[r²SCAN] CaY2MgAu4 (space group R-3m): states at the Fermi level per eV per atom of its element (Ca 3d) = 0.34, states at the Fermi level per eV per atom of its element (Y 4d) = 0.83, states at the Fermi level per eV per atom of its element (Au 5d) = 0.065
[r2SCAN+rVV10 shifted to the HSE06 gap] tin difluoride (space group Cc): onset of direct absorption at 1 per μm = 4.35 eV, computed onset above band gap = 0.33 eV, onset of direct absorption at 10 per μm = 4.68 eV, direct absorption at 589 nm = 0.00 per μm, efficiency of an ideal solar cell 0.5 μm thick by direct absorption = 0.0 %
[r²SCAN] Mg5Hf3 (space group P4/mmm): states at Fermi level with spin-orbit coupling = 0.67 per eV per atom, cohesive energy with spin-orbit coupling = 3.30 eV/atom
[r²SCAN] Sc3Zr3MnAs2 (space group P-62m): states at the Fermi level per eV per atom of its element (Sc 3d) = 0.49, states at the Fermi level per eV per atom of its element (Zr 4d) = 1.02, states at the Fermi level per eV per atom of its element (Mn 3d) = 0.38, states at the Fermi level per eV per atom of its element (As 4s) = 0.004, states at the Fermi level per eV per atom of its element (As 4p) = 0.060
[r2SCAN+SOC] RbGaPo2 (space group I4/mcm): valence spin splitting = 0.00 meV, valence spin splitting coefficient α = 0.00 eV Å, conduction spin splitting = 0.00 meV, conduction spin splitting coefficient α = 0.00 eV Å
[r²SCAN] SrFeAgP (space group P4/nmm): mean Bader charge (Sr) = 1.38 e, mean Bader charge (Fe) = 0.46 e, mean Bader charge (Ag) = -0.48 e, mean Bader charge (P) = -1.36 e
[r²SCAN] ZrCoZnIn (space group F-43m): formation energy = -0.21 eV per atom
[r²SCAN] Zr2Ni7 (space group C2/m): bulk modulus = 197 GPa
[r2SCAN+U] Ba2CuZnO4 (space group P4/mmm): field gradient Vzz (Ba) = 3.93 ×10²¹ V/m², field gradient's asymmetry (Ba) = 0.00, quadrupole coupling size (Ba) = 22.4 MHz, highest NQR line (Ba) = 11.2 MHz, field gradient Vzz (Cu) = -5.60 ×10²¹ V/m², field gradient's asymmetry (Cu) = 0.00
[r2SCAN+U] Sr3Fe2Ge3O12 (space group Ia-3d): mean Bader charge (Sr) = 1.63 e, mean Bader charge (Fe) = 1.99 e, mean Bader charge (Ge) = 2.42 e, mean Bader charge (O) = -1.34 e
[r²SCAN] Sc6Ir5Ga (space group Immm): plasma frequency = 2.61 eV, rms Fermi velocity = 4.77 ×10⁵ m/s, resistivity times mean free path = 37.9 ×10⁻¹⁶ Ω m², lowest plasma frequency = 2.49 eV, highest plasma frequency = 2.83 eV, resistivity times mean free path along best axis = 36.9 ×10⁻¹⁶ Ω m²
[r²SCAN] τ-phase Tm2Ni21B6: unscreened plasma energy of free electrons = 2.79 eV, lowest plasmon = 11.17 eV, plasmonic quality −ε1/ε2 at 633 nm = 0.24, sunlight absorbed by an opaque piece = 39 %, daylight through a 10 nm film = 28 %, mean interband ε2 from 800 to 2500 nm = 53
[r²SCAN] Sr2Ru2GeN (space group Immm): nearest neighbours (Ru–N) = 1.87 Å, nearest neighbours (Ru–Ge) = 2.45 Å, nearest neighbours (Sr–N) = 2.72 Å
[r2SCAN+SOC] RbTl(HF2)2 (space group I422): valence spin splitting = 0.00 meV, conduction spin splitting = 35 meV, conduction spin splitting coefficient α = 0.28 eV Å
[r2SCAN+rVV10] Cs2Au2ZrTe4 (space group C222): electron density of states mass = 0.66 m_e, effective density of conduction states at 300 K = 1.3e+19 per cm³, distance to the next conduction band = 0.59 eV, hole mass = 0.93 m_e, hole density of states mass = 1.4 m_e, effective density of valence states at 300 K = 4e+19 per cm³
[r²SCAN] Nb6FeIn (space group Pm-3): plasma frequency = 2.82 eV, rms Fermi velocity = 2.56 ×10⁵ m/s, resistivity times mean free path = 18.0 ×10⁻¹⁶ Ω m²
[HSE06] KBa2CoO4 (space group I4/mmm): computed least direct gap = 3.57 eV
[r2SCAN+rVV10] AgPu2S4 (space group Fd-3m): states at the Fermi level = 1.29 per eV per atom
[r²SCAN] Li2CaGeO4 (space group I-42m): electron density of states mass = 0.49 m_e, effective density of conduction states at 300 K = 8.6e+18 per cm³, distance to the next conduction band = 1.84 eV, hole mass = 2.9 m_e, hole density of states mass = 2.7 m_e, effective density of valence states at 300 K = 1.1e+20 per cm³
[r²SCAN] CsCl-type YbAg: electrons per atom (filled shells, Yb 5d) = 1.9, band centre from the Fermi level (filled shells, Yb 5d) = -2.29 eV, electrons per atom (filled shells, Yb 4f) = 13.7, band centre from the Fermi level (filled shells, Yb 4f) = -0.35 eV, electrons per atom (filled shells, Ag 4d) = 9.7, band centre from the Fermi level (filled shells, Ag 4d) = -5.22 eV
[r2SCAN+rVV10] WMo2S6 (space group P-6m2): density = 5.62 g/cm³
[r2SCAN+rVV10] Sb2TeS2 (space group C2/m): electron density of states mass = 1.0 m_e, effective density of conduction states at 300 K = 2.6e+19 per cm³, distance to the next conduction band = 0.64 eV, hole mass = 0.77 m_e, hole density of states mass = 3.3 m_e, effective density of valence states at 300 K = 1.5e+20 per cm³
[r²SCAN] Y2SnN (space group P6_3/mmc) (remark: metallic, and in good metals electrons carry most of the heat): bulk over shear modulus = 1.62, longitudinal sound speed = 5.41 km/s, transverse sound speed = 3.15 km/s, mean sound speed = 3.49 km/s, Debye temperature = 378 K, minimum lattice thermal conductivity = 0.86 W/(m K)
[r2SCAN shifted to the HSE06 gap] Al2O3 (space group C2/m): refractive index at 589 nm (at 25° from a) = 1.60, refractive index at 589 nm (along b) = 1.61, refractive index at 589 nm (at 10° from c) = 1.63; vs experiment: Al2O3 (sapphire, R-3c): refractive index = 1.76 (single crystal, at 1000 nm, in the basal plane)